r2SCAN+rVV10 gives the ligand transfer F* + GaCl3 → Cl* + GaFCl2, which hands Cl to a top Al atom (originally bonded to 6 F) on α-AlF3(01-12) at its sixfold site (1.92 nm² cell) a length of the new Cl-Al bond in the product of 2.14 Å.